Simulation summary

Crystal, Theory, Remark, Result
junction between ZnS0.1875Te0.8125 and InP on a (110) InP substrate, HSE06 + SOC, -, hole barrier from the first layer into the second 0.296 eV; theoretical first layer's gap 1.88 eV; theoretical second layer's gap 1.38 eV
delafossite PtCoO2(01-12) deposited on monoclinic HfO2(11-1), r2SCAN+rVV10 with HSE06 band edges, this method failed a lab check: a barrier's change between two metals on one substrate, electron barrier 2.61 eV; hole barrier 3.05 eV